Formula; Space group; System; Functional; Result
Zr3PO; R-3; -; HSE06; density of states within about 0.2 eV of the Fermi level 0.252 states/eV per atom
AlCu5Co2; R-3m, no. 166; uniaxial [0001] strain of +0.75%; GGA-PBEsol; mean transverse strain -0.166 %
BiSnInAu3; R3, no. 146; -; PET-OMAD-S (machine-learned potential); "elastic constant C44 9.42 GPa; Poisson's ratio (Hill average) 0.445; longitudinal speed of sound in a polycrystal 2.762 km/s; transverse speed of sound in a polycrystal 0.866 km/s; elastic Debye temperature 104.0 K"
W2Ru; Cmcm; -; HSE06; calculated band gap 0.00 eV